DFT results

## RbVO₂(IO₃)₂ in #2, at T = 300 K
DFT-r2SCAN results
frequency below which heat is carried in 100 nm grains (50%): 40 cm-1
frequency below which heat is carried in 100 nm grains (90%): 345 cm-1

## NdVO4 in I41/amd, holes
DFT-HSE06 results
highest power factor over relaxation time (300 K): 28 ×10¹⁰ W/(m K² s)
highest power factor over relaxation time (600 K): 53 ×10¹⁰ W/(m K² s)
highest power factor over relaxation time (900 K): 63 ×10¹⁰ W/(m K² s)

## NaErS2 in R-3m, at 300 K
DFT-r2SCAN results
frequency below which heat is carried in 100 nm grains (50%): 79 cm-1
frequency below which heat is carried in 100 nm grains (90%): 161 cm-1

## ZnBe3Se4 in P-43m, at 300 K
DFT-r2SCAN results
lattice thermal conductivity: 29 W/(m K)
isotopically pure lattice thermal conductivity: 33 W/(m K)
lattice thermal conductivity in 100 nm grains: 11 W/(m K)
lattice thermal diffusivity: 15 mm²/s
isochoric heat capacity: 1.88 MJ/(m³ K)
heat capacity weighted anharmonic linewidth percent of frequency: 0.50

## Mg₃CdSe₄ in #215
DFT-r2SCAN results
Frohlich coupling (hole): 1.7
Frohlich coupling (electron): 0.68

## W₃MoTe₈ in #187
DFT-HSE06 results
electronic permittivity: 14.0
refractive index: 3.75
birefringence: 1.318
reflectance below the gap: 0.335
electronic polarisability: 59.8 Å³ per formula unit

## BiAl₂SbO₈ in #65
DFT-r2SCAN results
highest phonon frequency: 793 cm-1
highest longitudinal phonon frequency at gamma: 781 cm-1
mean phonon frequency: 420 cm-1
Debye temperature of the mean phonon frequency: 806 K
widest phonon gap: 0 cm-1
zero point energy: 78.2 meV/atom

## SrZnOSe in #186
DFT-r2SCAN results
rms displacement along one axis at 0 K (Sr): 0.043 Å
rms displacement along one axis at 0 K (Zn): 0.047 Å
rms displacement along one axis at 0 K (O): 0.059 Å
rms displacement along one axis at 0 K (Se): 0.043 Å

## MgSnSb2 in I-42d
r2SCAN + SOC results
remark: The undoped crystal's own electrons and holes change the coefficient by 10 μV/K or more up to 10¹⁹ per cm³ at 900 K, and the second set's often at heavier doping and lower temperature too. Those values hang on the gap, and on giving electrons and holes the same relaxation time. r2SCAN usually makes a gap too narrow. HSE06 gives these bands a gap of 0.85 eV
undoped Seebeck coefficient with scattering by density of states (600 K): -452 μV/K
undoped Seebeck coefficient with scattering by density of states (900 K): -231 μV/K

## copper(II) tetrachlorogallate (CuGa₂Cl₈) in #14
r2SCAN+rVV10 results
rms displacement along one axis at 298 K (Cu): 0.172 Å
rms displacement along one axis at 298 K (Ga): 0.159 Å
rms displacement along one axis at 298 K (Cl): 0.184 Å

## HgZnS₂ in #122, at T = 300 K
DFT-r2SCAN results
lattice thermal conductivity within one 100 nm grain (a): 0.91 W/(m K)
lattice thermal conductivity within one 100 nm grain (b): 0.91 W/(m K)
lattice thermal conductivity within one 100 nm grain (c): 0.89 W/(m K)

## γ-TiCu in P4/nmm, at 300 K
DFT-r2SCAN results
remark: metallic, and in good metals electrons carry most of the heat; the lattice part leaves out scattering by electrons, so may be too high
electronic thermal conductivity by Wiedemann Franz at 300 K: 39 W/(m K)
lattice thermal conductivity (a): 11 W/(m K)
lattice thermal conductivity (b): 11 W/(m K)
lattice thermal conductivity (c): 11 W/(m K)